1. amorphous Ti0.9La0.1O1.95 on GaN: r2SCAN with hybrid band edges (remark: a learned potential made the glass; this method failed a lab check: barrier for electrons) electron tunneling barrier 0.713 eV
2. Pnma Ni2Si(001) on I-42m Cu2ZnSiTe4(001): r2SCAN+rVV10 with HSE06 band edges (remark: this method failed a lab check: a barrier's change between two metals on one substrate) n-SBH 0.46 eV, p-SBH 0.42 eV
3. hexagonal C(0001) on wurtz-stannite AgCd₂GaS₄(100): r2SCAN+rVV10 with HSE06 band edges (remark: this method failed a lab check: a barrier's change between two metals on one substrate) n-SBH 0.39 eV, p-SBH 1.84 eV
4. Cr(110) on TiO2(101) (anatase structure): r2SCAN+rVV10 with HSE06 band edges n-SBH 0.08 eV
5. L12 VRh₃(111) on chalcopyrite-type CuPN₂(100): r2SCAN+rVV10 with HSE06 band edges (remark: this method failed a lab check: a barrier's change between two metals on one substrate) n-SBH 2.16 eV, p-SBH 1.13 eV
6. ZrRh₃ contact to Ge(110): r2SCAN with HSE06 band edges (remark: this method failed its lab check) n-SBH 0.57 eV, p-SBH 0.08 eV
7. GaS monolayer on a Mo(110) electrode: r2SCAN+rVV10 with HSE06 band edges (remark: this method failed a lab check: a barrier's change between two contacts, against spectra) n-SBH 0.849 eV, p-SBH 2.426 eV
8. orthorhombic Y₄C₅(010) on orthorhombic Ca₂SiO₄(100): r2SCAN+rVV10 with HSE06 band edges (remark: this method failed a lab check: a barrier's change between two metals on one substrate) n-SBH 1.08 eV, p-SBH 4.85 eV
9. LaScO₃(001)–Cd(0001) interface: r2SCAN+rVV10 with HSE06 band edges n-SBH 2.33 eV
10. Ta₂O₅(110)–Os(0001) interface: r2SCAN+rVV10 with HSE06 band edges n-SBH 1.99 eV
11. YPt₃ contact to N-terminated diamond(100): r2SCAN with HSE06 band edges (remark: this method failed its lab check) n-SBH 3.40 eV, p-SBH 1.90 eV
12. monolayer GaTe on Sc(0001): r2SCAN+rVV10 with HSE06 band edges (remark: the sheet didn't stay whole; this method failed a lab check: a barrier's change between two contacts, against spectra) n-SBH 0.886 eV, p-SBH 1.236 eV
13. β-gallia-structured Al₂O₃(100)–Au(001) interface: r2SCAN+rVV10 with HSE06 band edges n-SBH 3.37 eV [measured: Au on Al2O3 (amorphous): Schottky barrier for electrons 4.1 eV (ALD film on (100) Si, not crystallized, internal photoemission)]
14. Pt3Sn(111) on CdF2(110) (fluorite structure): r2SCAN+rVV10 with HSE06 band edges n-SBH 1.24 eV
15. P63/mmc MnBi(10-10) on Fddd Sc2Te3(001): r2SCAN+rVV10 with HSE06 band edges (remark: this method failed a lab check: a barrier's change between two metals on one substrate) n-SBH 0.14 eV, p-SBH 0.19 eV
16. TiSi contact to Si(110), with interfacial La: r2SCAN with HSE06 band edges (remark: this method failed its lab check) n-SBH 0.40 eV, p-SBH 0.72 eV
17. Sc₅Si₃ contact to Ge(110): r2SCAN with HSE06 band edges n-SBH 0.43 eV, p-SBH 0.22 eV
18. BePd contact to ZnO(10-10): r2SCAN with HSE06 band edges (remark: this method failed its lab check) n-SBH -0.53 eV, p-SBH 3.03 eV
19. V₃Ir contact to BeTe(001): r2SCAN with HSE06 band edges (remark: this method failed its lab check) n-SBH 2.27 eV, p-SBH 0.14 eV
20. interstitial chlorine segregated at the TiSi(001)/Si(111) interface, 1.95·10¹⁴ at./cm²: r2SCAN (remark: another sort of site lies lower; a lone dopant may differ; an idealized interface; this method failed its lab check) n-type Schottky barrier ΦBn 0.08 eV, hole Schottky barrier height 0.69 eV
21. TiSi contact to GaN(10-10): r2SCAN with HSE06 band edges (remark: this method failed its lab check) n-SBH 0.41 eV, p-SBH 2.74 eV
22. interstitial chlorine segregated at the NiGe(001)/Ge(001) interface, 1.03·10¹⁴ at./cm²: HSE06 (remark: another sort of site lies lower; the Fermi level reaches a band edge; an idealized interface; the same calculation in r2SCAN failed its lab check) n-type Schottky barrier ΦBn 0.75 eV, hole Schottky barrier height -0.01 eV
23. Nb₀.₆Al₀.₄O₂.₁/GaN gate stack: r2SCAN with hybrid band edges (remark: a learned potential made the glass; this method failed a lab check: barrier for electrons) electron tunneling barrier 1.201 eV
24. orthorhombic Cu₂GeTe₃(010) on tetragonal ZnP₂(001): r2SCAN+rVV10 with HSE06 band edges (remark: this method failed a lab check: a barrier's change between two metals on one substrate) n-SBH 1.38 eV, p-SBH 0.74 eV